First-principles data

| crystal | system | theory | remark | log10 γ (reaction probability per gas-phase collision with the surface, no blocking by the layer, 300 °C) |
|---|---|---|---|---|
| decomposition of CH3OH* into CH3O* and H* over Rh(111) with MeCp preadsorbed at 1.9 × 10¹⁴ cm⁻² | 1.57 nm² cell | harmonic transition-state theory on RPBE//rev-vdW-DF2 | any barrier to entering the layer is left out | -11.1 |
| decomposition of CH3CH2OH* into CH2CH2OH* and H* over Ru(0001) with MeCp preadsorbed at 1.9 × 10¹⁴ cm⁻² | 1.59 nm² cell | harmonic transition-state theory on RPBE//rev-vdW-DF2 | any barrier to entering the layer is left out | -15.8 |